With DFT-r2SCAN, we obtain for the (10-11) trigonal CaMg2Sb2 surface (No. 164) (remark: on (10−11), next to Mg and Sb) an energy barrier for H2 dissociation from the molecularly adsorbed state (r²SCAN) of 1.29 eV, a ΔE‡_diss from H2(g) (r²SCAN) of 1.195 eV, a r2SCAN final-state (FS) energy of H2 split into neighbouring adsorbates of 1.19 eV and a TS energy for H2 bond scission calculated with the r2SCAN meta-GGA of 1.20 eV.

With DFT-r2SCAN, we obtain for the (110) tetragonal ScIn surface (No. 123) (remark: on (110), next to Sc) an energy barrier for H2 dissociation from the molecularly adsorbed state (r²SCAN) of 0.50 eV, a ΔE‡_diss from H2(g) (r²SCAN) of 0.277 eV and a TS energy for H2 bond scission calculated with the r2SCAN meta-GGA of 0.28 eV.

With DFT-r2SCAN, we obtain for the (100) cubic Ti6PtAu surface (No. 200) (remark: on the Ti2Au side of (100), next to Ti) an energy barrier for H2 dissociation from the molecularly adsorbed state (r²SCAN) of 0.07 eV and a TS energy for H2 bond scission calculated with the r2SCAN meta-GGA of -0.36 eV.

Calculations on the (001) tetragonal HoCo2Ge2 surface (No. 139) with DFT-r2SCAN (remark: on the Ho side of (001), next to Ge and Ho) yield an energy barrier for H2 dissociation from the molecularly adsorbed state (r²SCAN) of 0.48 eV, a ΔE‡_diss from H2(g) (r²SCAN) of 0.32 eV and a TS energy for H2 bond scission calculated with the r2SCAN meta-GGA of 0.32 eV.

Calculations on the (102) surface of BaMg4Si3 (P4/mmm) with DFT-r2SCAN (remark: on (102), nearest to Ba and Si) yield an energy barrier for H2 dissociation from the molecularly adsorbed state (r²SCAN) of 0.50 eV, a ΔE‡_diss from H2(g) (r²SCAN) of 0.421 eV, a r2SCAN final-state (FS) energy of H2 split into neighbouring adsorbates of 0.23 eV and a TS energy for H2 bond scission calculated with the r2SCAN meta-GGA of 0.42 eV.

Calculations on the (131) surface of CaMg4Zn2 (Cmmm) with DFT-r2SCAN (remark: on (131), next to Ca, Mg and Zn) yield an energy barrier for H2 dissociation from the molecularly adsorbed state (r²SCAN) of 0.55 eV, a ΔE‡_diss from H2(g) (r²SCAN) of 0.466 eV, a r2SCAN final-state (FS) energy of H2 split into neighbouring adsorbates of -0.30 eV and a TS energy for H2 bond scission calculated with the r2SCAN meta-GGA of 0.47 eV.

Calculations on the (10-10) surface of hexagonal LiZnSb (P63mc) with DFT-r2SCAN (remark: on (10−10), next to Sb and Zn) yield an energy barrier for H2 dissociation from the molecularly adsorbed state (r²SCAN) of 1.14 eV, a ΔE‡_diss from H2(g) (r²SCAN) of 1.075 eV, a r2SCAN final-state (FS) energy of H2 split into neighbouring adsorbates of 0.71 eV and a TS energy for H2 bond scission calculated with the r2SCAN meta-GGA of 1.08 eV.

Calculations on the (211) cubic BaTiO3 surface with DFT-r2SCAN (remark: on (211), next to Ba, O and Ti) yield an energy barrier for H2 dissociation from the molecularly adsorbed state (r²SCAN) of 0.70 eV, a ΔE‡_diss from H2(g) (r²SCAN) of 0.62 eV, a r2SCAN final-state (FS) energy of H2 split into neighbouring adsorbates of 0.06 eV and a TS energy for H2 bond scission calculated with the r2SCAN meta-GGA of 0.62 eV.

With DFT-r2SCAN, we obtain for the (11-2) surface of Y5Ge2O12 (C2/m) (remark: on (11−2), nearest to O and Y) an energy barrier for H2 dissociation from the molecularly adsorbed state (r²SCAN) of 0.35 eV, a ΔE‡_diss from H2(g) (r²SCAN) of 0.23 eV and a TS energy for H2 bond scission calculated with the r2SCAN meta-GGA of 0.23 eV.

With DFT-r2SCAN, we obtain for the (130) orthorhombic Hf3AlN surface (No. 63) (remark: on (130), next to Hf) an energy barrier for H2 dissociation from the molecularly adsorbed state (r²SCAN) of 0.06 eV and a TS energy for H2 bond scission calculated with the r2SCAN meta-GGA of -0.48 eV.

With DFT-r2SCAN, we obtain for the (100) monoclinic Bi2MoO4(TeO3)2 surface (No. 15) (remark: on (100), nearest to O) an energy barrier for H2 dissociation from the molecularly adsorbed state (r²SCAN) of 1.11 eV, a ΔE‡_diss from H2(g) (r²SCAN) of 1.053 eV and a TS energy for H2 bond scission calculated with the r2SCAN meta-GGA of 1.05 eV.

With DFT-r2SCAN, we obtain for the (111) tetragonal Mg2ZrSn surface (No. 123) (remark: on (111), next to Zr) an energy barrier for H2 dissociation from the molecularly adsorbed state (r²SCAN) of 0.15 eV and a TS energy for H2 bond scission calculated with the r2SCAN meta-GGA of -0.51 eV.

Calculations on the (100) surface of Nd6DySe8 (Fm-3m) with DFT-r2SCAN (remark: on the NdSe side of (100), next to Nd) yield an energy barrier for H2 dissociation from the molecularly adsorbed state (r²SCAN) of 0.93 eV, a ΔE‡_diss from H2(g) (r²SCAN) of 0.803 eV, a r2SCAN final-state (FS) energy of H2 split into neighbouring adsorbates of -0.08 eV and a TS energy for H2 bond scission calculated with the r2SCAN meta-GGA of 0.80 eV.

With DFT-r2SCAN, we obtain for the (10-11) rhombohedral Cu4InP10 surface (No. 160) (remark: on the CuP3 side of (10−11), nearest to P) an energy barrier for H2 dissociation from the molecularly adsorbed state (r²SCAN) of 0.59 eV, a ΔE‡_diss from H2(g) (r²SCAN) of 0.414 eV and a TS energy for H2 bond scission calculated with the r2SCAN meta-GGA of 0.41 eV.

With DFT-r2SCAN, we obtain for the (100) orthorhombic Ho2Se3 surface (No. 70) (remark: on (100), next to Ho and Se) an energy barrier for H2 dissociation from the molecularly adsorbed state (r²SCAN) of 1.53 eV, a ΔE‡_diss from H2(g) (r²SCAN) of 1.364 eV, a r2SCAN final-state (FS) energy of H2 split into neighbouring adsorbates of 0.86 eV and a TS energy for H2 bond scission calculated with the r2SCAN meta-GGA of 1.36 eV.

Calculations on the (10-10) hexagonal InZr3N2 surface (No. 194) with DFT-r2SCAN (remark: on (10−10), next to Zr) yield an energy barrier for H2 dissociation from the molecularly adsorbed state (r²SCAN) of 0.16 eV, a r2SCAN final-state (FS) energy of H2 split into neighbouring adsorbates of -1.54 eV and a TS energy for H2 bond scission calculated with the r2SCAN meta-GGA of -0.07 eV.